La4 O4 Se3 (space group Amm2), n-type conduction / HSE06+SOC / Seebeck coefficient at 300 K (doping 1e+18 per cm³) -461 μV/K / Seebeck coefficient at 300 K (doping 1e+19 per cm³) -269 μV/K / Seebeck coefficient at 300 K (doping 1e+20 per cm³) -119 μV/K / Seebeck coefficient at 300 K (doping 1e+21 per cm³) -40 μV/K
Cu1 O2 Rb3 (space group P2₁/c), n-type conduction / HSE06+SOC / Seebeck coefficient at 300 K (doping 1e+18 per cm³) -449 μV/K / Seebeck coefficient at 300 K (doping 1e+19 per cm³) -255 μV/K / Seebeck coefficient at 300 K (doping 1e+20 per cm³) -92 μV/K / Seebeck coefficient at 300 K (doping 1e+21 per cm³) -14 μV/K
cadmium selenate (CdSeO₄) (space group Pmn2₁), n-type conduction / HSE06+SOC / Seebeck coefficient at 300 K (doping 1e+18 per cm³) -362 μV/K / Seebeck coefficient at 300 K (doping 1e+19 per cm³) -175 μV/K / Seebeck coefficient at 300 K (doping 1e+20 per cm³) -50 μV/K
La3CuSiSe7 (space group P63), electrons / HSE06+SOC / Seebeck coefficient at 300 K (doping 1e+18 per cm³) -500 μV/K / Seebeck coefficient at 300 K (doping 1e+19 per cm³) -305 μV/K / Seebeck coefficient at 300 K (doping 1e+20 per cm³) -128 μV/K / Seebeck coefficient at 300 K (doping 1e+21 per cm³) -14 μV/K
Ca6 Ge2 O1 (space group Fm-3m), n-type conduction / r²SCAN+SOC (remark: The undoped crystal's own electrons and holes change the coefficient by 10 μV/K or more up to 10¹⁸ per cm³ at 600 K and up to 10¹⁹ at 900 K, and the second set's often at heavier doping and lower temperature too. Those values hang on the gap, and on giving electrons and holes the same relaxation time. r2SCAN usually makes a gap too narrow. HSE06 gives these bands a gap of 0.79 eV) / Seebeck coefficient at 300 K (doping 1e+18 per cm³) -369 μV/K / Seebeck coefficient at 300 K (doping 1e+19 per cm³) -184 μV/K / Seebeck coefficient at 300 K (doping 1e+20 per cm³) -57 μV/K / Seebeck coefficient at 300 K (doping 1e+21 per cm³) -27 μV/K
Ba2 O6 Se1 Sr1 (space group Fm-3m), n-type conduction / r²SCAN+SOC / Seebeck coefficient at 300 K (doping 1e+18 per cm³) -413 μV/K / Seebeck coefficient at 300 K (doping 1e+19 per cm³) -222 μV/K / Seebeck coefficient at 300 K (doping 1e+20 per cm³) -83 μV/K / Seebeck coefficient at 300 K (doping 1e+21 per cm³) -49 μV/K
Ca6 O17 P4 Sr1 (space group R-3m), n-type conduction / r²SCAN+SOC / Seebeck coefficient at 300 K (doping 1e+18 per cm³) -430 μV/K / Seebeck coefficient at 300 K (doping 1e+19 per cm³) -238 μV/K / Seebeck coefficient at 300 K (doping 1e+20 per cm³) -83 μV/K / Seebeck coefficient at 300 K (doping 1e+21 per cm³) -17 μV/K
Al1 Ga1 N2 (space group Pmc2₁), n-type conduction / r²SCAN+SOC / Seebeck coefficient at 300 K (doping 1e+18 per cm³) -320 μV/K / Seebeck coefficient at 300 K (doping 1e+19 per cm³) -141 μV/K / Seebeck coefficient at 300 K (doping 1e+20 per cm³) -38 μV/K